Computed values

a-In-Zn-O (cation ratio In:Zn = 1:5), In atom (bonded to 6 O; 3.48 Å from the defect) at an O vacancy holding two H (charge 0; as two H on metals; the missing O was bonded to 4 Zn; nearest metals Zn at 1.7 Å, Zn at 2.0 Å, Zn at 2.1 Å, Zn at 2.6 Å and In at 3.1 Å); HSE06 on r2SCAN geometries (remark: such values missed their lab check, which had only other elements; a learned potential made the glass); indium-115 quadrupolar coupling C_Q 123 MHz
the gas-phase dissociative ionization e⁻ + SeH(hmds) → Se(hmds) + H⁺ + 2 e⁻, hmds: bis(trimethylsilyl)amido; r2SCAN-D4//ωB97X-D3(BJ) (remark: not checked against measurements); thermodynamic threshold energy at 0 K 16.33 eV
reaction Al(N(CH3)2)Cl* → Al(N(CH3)2)* + Cl* on Al/Cu-terminated η2-CuAl(001) (axes b < c < a); harmonic transition-state theory on RPBE//rev-vdW-DF2; log10 k_fwd (s⁻¹) at 200 °C 4.4; log10 k_fwd (s⁻¹) at 300 °C 5.8; log10 k_fwd (s⁻¹) at 400 °C 6.8; log10 of the backward rate constant in site⁻¹ s⁻¹ at 300 °C and unit coverages 8.0
bare rutile SnO2(110), ordered monolayer of the phosphonic acid C11H25O3P (R-PO(OH)2 → RPO3H* + H*, R = undecyl, H* on a surface anion), 2.33 molecules per nm², 1 per cell; rev-vdW-DF2 (remark: this kind of calculation missed its lab check; sensitive to the slab's thickness; protons moved, so the layer isn't quite the equation's product); ML thickness (top atom of uncoated substrate to top atom of film, leaving out H) 8.1 Å
hexagonal lanthanum sesquioxide, Ge(La)–N(O), charge 0, at a 4-fold site of O, C1 but nearly Cs symmetry, local vibrational mode: the 2nd highest of 2 found about its light atoms, mostly of atoms other than the defect's N; PBEsol at r2SCAN's lattice (remark: its lab check passed, but had no case like this; may lie within the host's longitudinal optical band); harmonic frequency ω 548 cm-1
zinc-blende GeSi, Ag(Si), an ordered alloy, charge -1, spin 1, about C3v symmetry, nucleus: Si with 4 Ge at 2.37 to 2.41 Å, 3.9 Å from the atom with the most spin, mean of 3 alike; r2SCAN on HSE06 geometries (remark: the ground state is unsure; the isotropic part lacks core polarization); isotropic HFCC of ²⁹Si -6.60 MHz; ²⁹Si anisotropic HFCC A_aniso (A∥ = A_iso + 2A_aniso) -1.14 MHz
niobium (110) surface, bare before adsorption, with 4.3 × 10¹⁴ O atoms/cm² adsorbed, removal of one surface atom as Nb(g), 0.92 nm² slab cell; r2SCAN+rVV10 (remark: not checked against measurements; an upper bound); minimum removal energy over the sites sampled, any ligands coming from the surface 7.45 eV
gaseous PI3, name: phosphorus triiodide; binary-encounter-Bethe (BEB) theory on G0W0 levels//ωB97X-D3(BJ) (remark: not checked against measurements); total cross section for ionization by electron impact at 10 eV 0.414 Å²; total cross section for ionization by electron impact at 12 eV 2.68 Å²; total cross section for ionization by electron impact at 15 eV 6.74 Å²; total cross section for ionization by electron impact at 20 eV 12.0 Å²; total cross section for ionization by electron impact at 30 eV 17.8 Å²; total cross section for ionization by electron impact at 50 eV 20.6 Å²
Al3Ni2 [P-3m1, trigonal], antimony diffusing by the vacancy mechanism, substitutional on the Al site, paired with V_Al; RPBE on r2SCAN geometries (remark: not checked against measurements; the host rearranges differently round the pair and the lone vacancy; in the lowest pair an atom of Ni has filled the Al vacancy and left its own site empty); Eb(solute–vacancy), with Eb > 0 for attraction 0.70 eV
SiCl(CH2CH3)3···Zn(C2H5)Cl product complex formed by gas-phase ligand exchange between SiCl2(CH2CH3)2 and Zn(C2H5)2, spin multiplicity 1; ωB97X-D3(BJ); d(Si–Cl) for the bond broken by the reaction 3.94 Å; bond order (Mayer) of the Si–Cl bond broken on going from reactants to products 0.00; d(Zn–C) for the bond broken by the reaction 3.80 Å; bond order (Mayer) of the Zn–C bond broken on going from reactants to products 0.00; Si-C internuclear distance for the bond formed in going from reactants to products 1.86 Å; Mayer bond index of the Si-C bond that the reaction creates 1.12
tantalum(III) nitride [P-6m2, hexagonal], interstitial argon (Ar(i)) diffusion, between jumps Ar replaces a lattice N and forces it out, taken at the rate-limiting saddle for 3D migration, where Ar adjoins 3 N and 4 Ta and host N lies off the regular sites; r²SCAN; lower Ar vibrational frequency ħω normal to the jump path in a rigid host lattice 51 meV; higher vibrational energy ħω of Ar perpendicular to the migration path (host atoms fixed) 69 meV
thermal ALD of Rh on Rh(100) from Rh(C2H4)2Cp, then O2, then H2, doses: 10 Pa for 2 s then 100 Pa for 10 s then 100 Pa for 10 s, with 5 s purges; a mean-field microkinetic model on rev-vdW-DF2 (worse than guessing on published processes) (remark: this model missed its lab check; the precursor already loosens a ligand as it lands; the model has no sink for the precursor's carbon, so any that stays limits growth; no sign that the precursor is stable; saturation is unsure, as dense layers rebuild the surface; the precursor may go on decomposing, so the real window may end far lower; the film may be impure); T_max of the ALD window (temperature scan from 50 to 400 °C) 400 °C
amorphous Si3N4 with 4.3 F and 4.3 NH per nm², O atom (in O2; bonded to O, and to Si of the surface) of reacted O3 (split into O (on N) and O2 (on Si)), coverage 0.86 per nm²; r2SCAN on r2SCAN+rVV10 geometries (remark: one small patch, and a learned potential made the glass; the surface is metastable, as it has a lower form; other products may be lower); atoms-in-molecules (AIM) charge on O in the ground state -0.78 e; final-state Bader charge of O, including the core-hole charge -0.46 e; adsorbate Bader electron gain in the core-hole state (overstates charge transfer) 0.37
a shorted capacitor of wurtzite Ga0.67Sc0.33N (0001) between Mo(110) electrodes, 8 cation planes thick, ordered alloy with zigzag chains of the rarer cation, bcc Mo strained to fit the film, single domain, planes counted from the interface that the polarization points away from; r2SCAN+rVV10 (remark: not checked against measurements; the electrode is strained by up to 5.2%; an interface reacted); out-of-plane polar displacement of cations relative to anions in cation layer 7 0.58 Å; out-of-plane polar displacement of cations relative to anions in cation layer 8 0.12 Å
fluorinated α-Al2O3(0001), with 15.3 bridging F per nm², then modified (O replaced by 2 F: 0.7 per nm²), recoil ejection of F from the surface, kick along the outward normal to the F atom, which has 1 F-Al bond to the surface and is outermost, 1.37 nm² cell at 0 K; r2SCAN molecular dynamics (remark: not checked against measurements); estimated outward translational energy of the desorbed F atom after a recoil of 8.38 eV 0.10 eV; estimated outward translational energy of the desorbed F atom after a recoil of 10.15 eV 2.33 eV
bare Ta(110), ordered monolayer of the sulfonic acid C4H10O3S (R-SO3H → RSO3* + ½ H2, R = butyl), 3.72 molecules per nm², 2 per cell; rev-vdW-DF2 (remark: this kind of calculation missed its lab check); ML thickness (top atom of uncoated substrate to top atom of film, leaving out H) 6.1 Å
hydroxylated w-ZnO(10-10) (3.0 terminal OH, 3.0 bridging OH and 3.0 H2O per nm²), reaction O-H* + AlMe2(OiPr) → O-AlMe(OiPr)* + CH4 (first ligand exchange), in-plane supercell area 1.34 nm²; transition-state theory on rev-vdW-DF2//r2SCAN+rVV10 (remark: r2SCAN+rVV10 missed its lab check on barriers); log10[k(100 °C)/s⁻¹], starting from the adsorbed state 3.8; log10[k(200 °C)/s⁻¹], starting from the adsorbed state 5.6; log10[k(300 °C)/s⁻¹], starting from the adsorbed state 6.9; log10[k(400 °C)/s⁻¹], starting from the adsorbed state 7.7
pristine TiN(100), C atom (in C11H10Co2O5; bonded to O and 2 Co) of the adsorbed product of the step CCTBA → CO* + C11H10Co2O5* (CCTBA dissociates at its Co-C bond), surface coverage 0.86 nm⁻²; r2SCAN on r2SCAN+rVV10 geometries (remark: the product may have lower forms); atoms-in-molecules (AIM) charge on C in the ground state 0.70 e; final-state Bader charge of C, including the core-hole charge -0.02 e; adsorbate Bader electron gain in the core-hole state (overstates charge transfer) 0.86
diamond cubic Si [Fd-3m], Zn on Si's site next to interstitial Co, charge -1, spin 1, about C3v symmetry, nucleus: Si with 4 Si at 2.34 to 2.37 Å, 4.44 Å from the atom with the most spin, mean of 6 alike; PBEsol on HSE06 geometries; Voronoi spin population of the atom 0.019 electrons
cadmium(II) telluride, Te(i), M_tot = 0 μ_B at q = +2, M_tot = 1 μ_B at q = +1; HISS (remark: the same atoms are lower as another defect; one vibration describes it poorly; such values missed their lab check); effective phonon energy at charge +2, +2/+1 configuration coordinate 12 meV; S (q = +1, from the q = +2 geometry) 110; effective phonon energy at charge +1, +2/+1 configuration coordinate 13 meV
baddeleyite-type hafnium(IV) oxide, V(O)–V(O), O sites with 4 Hf ligands, mean bond length 2.20 Å, and 3 Hf ligands, mean bond length 2.08 Å, net spin moment 0 μB when the charge is +2 and 1 μB when it is +1, metastable geometry at charge +2; HISS (remark: the pair isn't bound at some charges); mass-weighted atomic displacement between the relaxed +2 and +1 charge states 3.03 amu^½ Å; largest atomic displacement between the +2 and +1 charge states 0.12 Å
OH⁻-mediated breaking of the Si–H bond of SiH(NH2)2–H in water (cluster model for H-rich nitride or polysilazane), 3 additional explicit water molecules, 1 M etchant, associative mechanism; ωB97M-V/SMD//B3LYP-D4 (remark: this method missed its lab check); ΔE_elec of the reactant complex vs. separated reactants -27.4 kJ/mol; Eel(TS1) − Eel(separated reactants) for Si–O bond formation with H transfer -16.5 kJ/mol; electronic energy of INT1 (adduct) relative to the isolated reactants -57.9 kJ/mol; electronic energy of TS2 (Si-H bond cleavage) relative to the separated reactants -16.1 kJ/mol; relative electronic energy of the second intermediate (bond cleaved, new group at the center, separated reactants set to zero) -44.0 kJ/mol; electronic energy of the third transition state (hydrogen transfer) with respect to the separated reactants -34.9 kJ/mol
CoSi2Y [Cmcm, orthorhombic]; PBEsol (remark: not checked against measurements); ρλ along the a axis at constant λ 11.0 ×10⁻¹⁶ Ω m²; ρ₀λ product along b (constant mean free path approximation) 31.2 ×10⁻¹⁶ Ω m²; product of bulk resistivity and electron mean free path for current along c, with constant mean free path 8.41 ×10⁻¹⁶ Ω m²; direction-averaged ρ₀λ product (constant mean free path approximation) 12.4 ×10⁻¹⁶ Ω m²
boron monoarsenide [F-43m, cubic], under uniaxial compression along [110], all other stress components relaxed; RPBE; compressive Cauchy stress at a compressive strain of 12% 48.5 GPa; compressive Cauchy stress at a compressive strain of 14% 57.6 GPa; compressive Cauchy stress at a compressive strain of 16% 66.6 GPa; compressive Cauchy stress at a compressive strain of 18% 71.6 GPa; compressive Cauchy stress at a compressive strain of 20% 69.7 GPa
Ru(0001)-(2×2) with 0.25 ML of O in hcp sites, C atom (bonded to 3 H and C; one of 6 alike) of intact adsorbed 2,2,6,6-tetramethyl-3,5-heptanedione (enol), surface coverage 0.57 nm⁻²; PBEsol ΔSCF on r2SCAN+rVV10 geometries (remark: its lab check passed, but had no case like this); EB(C 1s) (EF = 0, calibrated to one experimental line) 284.76 eV
SiHCl3 on fluorinated rutile TiO2(110) (5.2 terminal F and 5.2 bridging F per nm²), associative (non-dissociative) adsorption at 0.87 nm⁻²; HSE06-D3//r2SCAN+rVV10 (remark: not checked against measurements; depends on the slab's thickness; the surface is metastable, as it has a lower form; at best metastable, as a reacted form is lower in r2SCAN+rVV10); E_slab+ads − E_slab − E_ads,free -0.51 eV
pristine Ir(111), band of the C-C stretch of CH bonded to two C and Pt (mixed with the bend of CH bonded to two C and Pt; the 3rd highest in wavenumber of 3 such; one mode per cell) at the reacting site after the step Pt(MeCp)Me3 → C9H15Pt* + H* (Pt(MeCp)Me3 dissociates at a C-H bond of the ring's methyl), 1.0 nm² per periodic cell; rev-vdW-DF2 (remark: such values missed their lab check in r2SCAN+rVV10; the product may have lower forms); harmonic frequency ω 960 cm-1
amorphous 2:1:3 indium-gallium-zinc oxide, O atom (bonded to 2 In and 2 Zn; 3.04 Å from the defect) at an O vacancy (charge +2; the missing O was bonded to 1 Ga and 3 Zn; nearest metals Zn at 2.2 Å, Ga at 2.2 Å, Zn at 2.2 Å, Zn at 2.6 Å and Ga at 3.2 Å); HSE06 on r2SCAN geometries (remark: such values missed their lab check; a learned potential made the glass; includes a lasting rearrangement of the glass); ¹⁷O quadrupole coupling C_Q (eQV_zz/h) 2.88 MHz
cobalt metal [Fm-3m, cubic], N_i–N_i defect pair, 108 atoms in the defect-free supercell; RPBE on rescaled r2SCAN geometries (remark: not checked against measurements); Eb of the most stable configuration found (Eb > 0 for attraction) -0.005 eV
GaN(0001) carrying 3 Cl per 4 outermost Ga, one impact of a neutral 25 eV Ar atom, incidence along the surface normal, impact parameter 1.42 Å with respect to Cl at height 1.8 Å and 0.16 Å with respect to Ga at depth 0.1 Å, surface temperature 0 K, depth counted downward from the top host atom; r2SCAN molecular dynamics (remark: one trajectory, not a mean); instantaneous penetration depth of the projectile at 42.8 fs -1.49 Å; instantaneous penetration depth of the projectile at 49.3 fs -1.19 Å; instantaneous penetration depth of the projectile at 81.9 fs -1.36 Å; instantaneous penetration depth of the projectile at 118.4 fs -2.67 Å; instantaneous penetration depth of the projectile at 152.1 fs -3.97 Å; instantaneous penetration depth of the projectile at 185.8 fs -5.32 Å
niobium subnitride [P-31m, trigonal], Be(Nb), chemical-potential range limited by precipitation of the pure elements or by vacancies forming spontaneously, without other compounds as competing phases; optB86b-vdW on r2SCAN geometries (remark: not checked against measurements); heat of solution of bulk beryllium at the Nb-rich limit 2.38 eV; heat of solution of bulk beryllium at the N-rich limit 0.81 eV
the reaction Zr(CH3CH(CH2)CH3)Cl3* + H* → ZrCl3* + CH3CH(CH3)CH3* on Al-terminated D023-ZrAl3(110); harmonic transition-state theory on r2SCAN+rVV10//rev-vdW-DF2 (remark: the same calculation in rev-vdW-DF2 missed its lab check on barriers); log10 of the forward rate coefficient in s⁻¹ per surface site at 200 °C, for unit coverages of the reactants 4.9; log10 of the forward rate coefficient in s⁻¹ per surface site at 300 °C, for unit coverages of the reactants 6.4; log10 of the forward rate coefficient in s⁻¹ per surface site at 400 °C, for unit coverages of the reactants 7.5; log10 of the backward rate constant in site⁻¹ s⁻¹ at 300 °C and unit coverages 7.9